RPBE//rev-vdW-DF2 run on *Al(CH2CHCH2)Cl2 → *Al(CH2CHCH2)Cl + *Cl on the Al/Ir-terminated IrAl(110) facet (remark: this method puts whole depositions too far uphill) finished: surface reaction energy ΔE, each adsorbate in its own cell = 0.06 eV